Computed values

| Formula | Symmetry | Case | Method | Remark | Electron effective mass m* [m₀] | experiment |
|---|---|---|---|---|---|---|
| MgZnMo2O8 | P2, No. 3 | - | AM05 | doubtful: the differences between the cells may be largely numerical noise or rounding | 1.28 | - |
| ZnH12TeO9 | R3 | - | TASK | doubtful | 2.23 | - |
| MgO | Pm-3m | - | WC | - | 0.27 | - |
| C2N2O | Cmce, No. 64 | - | optB86b-vdW | - | 0.99 | - |
| InGeS3 | C2/m, No. 12 | - | vdW-DF-cx | - | 0.30 | - |
| SnZrO3 | Amm2, No. 38 | (010) in-plane biaxial strain of +0.5% | LMBJ | - | 0.43 | - |
| perovskite KTaO3 | - | (110) in-plane biaxial strain of +2% | HSE06 | - | 0.42 | unstrained KTaO3 (perovskite, Pm-3m): electron mass = 0.69 m_e |
| PbSrInSbO6 | F-43m, No. 216 | cell parameters taken from PbSrBiSbO6 | PBEsol | doubtful: the gap is so narrow that the bands may be inverted | 0.17 | - |